compound & symmetry & case & functional & result \\
\hline
AgCd2CCl & Imma & Ima2 atomic arrangement & PET-OMAD-S (machine-learned potential) & formation energy from the elements 0.30 eV/atom \\
CuFeOTe & P4/nmm & (001) plane strained biaxially by -1.2% & rev-vdW-DF2 & strain along the (001) plane normal 0.280 % \\
TaW2Mo & P2/m & +2% uniaxial strain along [010] & EAM (force field) & volume 16.4 A^3/atom \\
AgSeVO5 & Pbcm & biaxially strained by +1.5% in the (100) plane, cell otherwise fixed & PBEsol & mean distance to the closest neighbouring atom 1.783 angstrom; min. V–1NN distance 1.618 angstrom; longest center-to-vertex distance in the V coordination polyhedron 2.017 angstrom \\
Fe3CoB4 & Pm & -1.5% biaxial strain in the (001) plane & PET-OMat-S (machine-learned potential) & strain energy Es 4.965 meV/atom; mean in-plane stress (negative in compression) -6.759 GPa \\
Pd2Ag7Cu3Sn4 & Pm & uniaxially strained by -3.6% along [001] & SCAN & density of states within about 0.4 eV of the Fermi energy 0.295 states/eV per atom \\
inverse perovskite Ti3AlN & - & (001) plane strained biaxially by +1.5% & PBEsol & volume 13.9 A^3/atom \\
InGa2AlO6 & R3 & +2.4% biaxial strain in the (0001) plane & PBEsol & unit cell dimension a 5.200 angstrom; lattice parameter c 13.40 angstrom; density ρ 5.989 g/cc; mean distance to the closest neighbouring atom 1.963 angstrom; min. O–1NN distance 1.945 angstrom; longest center-to-vertex distance in the O coordination polyhedron 2.280 angstrom \\
Pb5SiC2 & P3m1 & (0001) plane strained biaxially by +1.5% & PBEsol & strain along the (0001) plane normal -0.645 % \\
Ga4SbAs3 & P3m1 & - & PBEsol & formation energy from the elements -0.23 eV/atom \\
Ni4P3S5 & R3 & - & r2SCAN & density ρ 4.748 g/cc; mean distance to the closest neighbouring atom 2.166 angstrom; unit cell dimension a 7.893 angstrom; lattice parameter c 9.491 angstrom; average nearest-neighbor distance at the 4-coordinate P site 2.249 angstrom \\
Hf3SnO8 & Pmm2 & - & HSE06@PBE & calculated minimum direct energy gap 4.512 eV \\
BaSrZr2O6 & R3m & - & rSCAN & formation energy from the elements -3.63 eV/atom \\
Sr4V3O10 & I4/mmm & (001) plane strained biaxially by -1% & SevenNet-l3i5 (machine-learned potential) & strain energy Es 1.095 meV/atom; mean in-plane stress (negative in compression) -1.260 GPa \\
BiSbTe3 & Cm & - & r²SCAN+D3(BJ) & formation energy from the elements -0.20 eV/atom \\
SrMg2Bi2 & P-3m1 & - & PBEsol+D3(BJ) & calculated minimum direct energy gap 0.436 eV \\